At the DFT (PBE) level, the (100) face of PtPdSi2 in Pmn21, #31 (10.6 Å film) shows a work function of 4.8 eV.
According to DFT (PBEsol), the (010) surface of PtNiSi2 in Pmc21 (5.8 Å film) has a work function of 4.8 eV.
At the PBE+D3(BJ) level, a two-dimensional (2D) nanosheet of TiSnSe4 in P2/m, #10 (2 layers) shows a work function of 5.7 eV.
At the DFT (LDA) level, a two-dimensional (2D) nanosheet of NbS2 in P63/mmc, #194 (3 layers) shows a work function of 6.4 eV.
According to DFT (PBEsol), a (100) film of TaGa2Al (about 8 Å thick, with Tl for the outermost Al) has a work function of 4.4 eV.
According to DFT (r2SCAN), a film with its surfaces parallel to the (110) planes of AgCuAl2 (about 8 Å thick, with Au for the outermost Ag) has a work function of 4.6 eV.
At the PW91 level, the (010) face of WRuO4 in Cmmm, #65 (10.3 Å film) shows a work function of 5.1 eV.
According to DFT (r2SCAN), the (100) face of TiSi in Cmmm, #65 (10.8 Å film) has a work function of 3.9 eV.